Calculated properties

crystal; system; functional; remark; lower limit of log10(uptake rate on TiN(100) / uptake rate on Si3N4) at 150 °C; upper bound of the log10 uptake-rate ratio of TiN(100) to Si3N4 at 150 °C
bare TiN(100) compared with a-Si3N4 terminated by 4.3 NH2 and 4.3 NH groups per nm²; "initial uptake of (1-ethyl-1,4-cyclohexadiene)(ethylbenzene)ruthenium after the inhibitor pyridine (100 Pa; a layer with a one-molecule gap in each cell wherever it stays), precursor at 10 Pa"; transition-state theory on r2SCAN+rVV10 (no better than guessing on published processes); "this method missed its lab check on sticking probabilities; first steps on ideal surfaces, not a film's selectivity; one patch of a glass that a learned potential made; the limits are for a further step that takes 1 s or no time; the slab has a lower form; this approach missed its lab check on selectivity; uptake on Si3N4 is rough; uptake on TiN(100) may be too low"; -35.4; -33.2